WTiS2Se2 (space group P-6m2) by GFN1-xTB (tight binding) -> bulk elastic modulus 53 GPa
orthorhombic Al₂PAs (space group Pmn2₁) by PBEsol -> lowest zone-center optical phonon frequency (negative if imaginary) 86.65 cm⁻¹
ZnTe (space group F-43m), +1.6% uniaxial strain along [001] by PBE -> total energy per atom referenced to zero strain 0.911 meV atom⁻¹, applied uniaxial stress (σ > 0 for tension) 0.669 GPa
trigonal SnMoS₃Se (space group P3m1) by LDA (remark: doubtful: it includes the strain energy of another functional's geometry) -> ΔH_f -0.43 eV atom⁻¹